Computed values

## a shorted capacitor of polar (Pca21) Hf0.5Zr0.5O2 (001) between O-ended RuO2(100) electrodes, 10 cation planes thick, ordered alloy, rutile RuO2 strained to fit the film, abrupt single-domain model, polarization counted from cubic fluorite, planes counted from the interface that the polarization points away from
r2SCAN+rVV10 results
remark: not checked against measurements
mean QTAIM charge of the cations in cation plane 7: 2.67 e
mean QTAIM charge of the cations in cation plane 8: 2.67 e
mean QTAIM charge of the cations in cation plane 9: 2.66 e
mean QTAIM charge of the cations in cation plane 10: 2.62 e

## short-circuited Al(111)/wurtzite AlN(0001)/Al(111) capacitor, 8 cation planes thick, fcc Al strained to fit the film, abrupt single-domain model, polarized from bottom to top, with one N vacancy in the outermost layer at the bottom interface, one per 58 Å², neutral cell, planes counted from the interface that the polarization points away from
r2SCAN+rVV10 results
remark: not checked against measurements; an electrode reconstructed
mean QTAIM charge of the cations in cation plane 7: 2.40 e
mean QTAIM charge of the cations in cation plane 8: 2.12 e

## TiN/o-HfO<sub>2</sub>/TiN stack in short circuit ((001)-oriented Pca2_1 film, Ti-terminated (111) electrodes), 8 cation planes thick, rock-salt TiN strained to fit the film, abrupt single-domain model, polarization counted from cubic fluorite, with 1/2 O added and 1/2 H added for each outermost cation at its top interface, polarized toward the top interface, planes counted from the interface that the polarization points away from
r2SCAN+rVV10 results
remark: not checked against measurements
mean QTAIM charge of the cations in cation plane 7: 2.64 e
mean QTAIM charge of the cations in cation plane 8: 2.41 e

## a shorted capacitor of wurtzite Zn0.67Mg0.33O (0001) between Ta-ended TaC(111) electrodes, 8 cation planes thick, ordered alloy with zigzag chains of the rarer cation, rock-salt TaC strained to fit the film, single domain, planes counted from the interface that the polarization points away from
r2SCAN+rVV10 results
remark: not checked against measurements; an interface reacted
mean QTAIM charge of the cations in cation plane 7: 1.40 e
mean QTAIM charge of the cations in cation plane 8: 0.92 e

## TiN/o-Hf<sub>0.5</sub>Zr<sub>0.5</sub>O<sub>2</sub>/TiN stack in short circuit ((001)-oriented Pca2_1 film, Ti-terminated (111) electrodes), 8 cation planes thick, ordered alloy, rock-salt TiN strained to fit the film, abrupt single-domain model, polarization counted from cubic fluorite, with Nb in place of the metal of the electrode's first plane at its top interface, polarized away from the top interface, planes counted from the interface that the polarization points away from
r2SCAN+rVV10 results
remark: not checked against measurements; the film became distorted at an interface
mean QTAIM charge of the cations in cation plane 7: 2.54 e
mean QTAIM charge of the cations in cation plane 8: 1.96 e

## short-circuited Nb(111)/wurtzite Al<sub>0.67</sub>Sc<sub>0.33</sub>N(0001)/Nb(111) capacitor, 8 cation planes thick, ordered alloy with zigzag chains of the rarer cation, bcc Nb strained to fit the film, abrupt single-domain model, planes counted from the interface that the polarization points away from
r2SCAN+rVV10 results
remark: not checked against measurements; the electrode is strained by up to 5.3%
mean QTAIM charge of the cations in cation plane 7: 2.22 e
mean QTAIM charge of the cations in cation plane 8: 1.89 e

## a shorted capacitor of wurtzite Al0.67Sc0.33N (0001) between Ti-ended TiN(111) electrodes, 8 cation planes thick, ordered alloy with zigzag chains of the rarer cation, rock-salt TiN strained to fit the film, abrupt single-domain model, polarized from bottom to top, with one N vacancy in the layer of cation plane 3 from the bottom, one per 55 Å², neutral cell, planes counted from the interface that the polarization points away from
r2SCAN+rVV10 results
remark: not checked against measurements; the electrode is strained by up to 5.6%
mean QTAIM charge of the cations in cation plane 7: 2.22 e
mean QTAIM charge of the cations in cation plane 8: 1.73 e

## short-circuited Ru(0001)/ZrO<sub>2</sub>(001)/Ru(0001) capacitor with a polar Pca2_1 film, 8 cation planes thick, hcp Ru strained to fit the film, abrupt single-domain model, polarization counted from cubic fluorite, polarized from bottom to top, with one O moved from the film's outermost layer into the electrode at the bottom interface, one per 80 Å², neutral cell, planes counted from the interface that the polarization points away from
r2SCAN+rVV10 results
remark: not checked against measurements; the electrode is strained by up to 5.5%
mean QTAIM charge of the cations in cation plane 7: 2.68 e
mean QTAIM charge of the cations in cation plane 8: 2.42 e

## short-circuited W(110)/wurtzite Al<sub>0.75</sub>Y<sub>0.25</sub>N(0001)/W(110) capacitor, 8 cation planes thick, ordered alloy with zigzag chains of the rarer cation, bcc W strained to fit the film, single domain, planes counted from the interface that the polarization points away from
r2SCAN+rVV10 results
remark: not checked against measurements; the electrode is strained by up to 5.4%; an interface reacted
mean QTAIM charge of the cations in cation plane 7: 2.27 e
mean QTAIM charge of the cations in cation plane 8: 1.92 e